{"compound": "monoclinic SnPbGe3Si3", "space_group": "Pm, No. 6", "method": "SevenNet-0 (machine-learned potential)", "bulk modulus [GPa]": 55}
{"compound": "cubic TiAg3S4", "space_group": "P-43m, No. 215", "method": "r²SCAN", "density [g/cm³]": 3.806, "mean distance to the nearest neighbour [Å]": 2.377, "lattice constant a [Å]": 6.019, "mean distance from the S site to its 4 nearest neighbours [Å]": 2.462}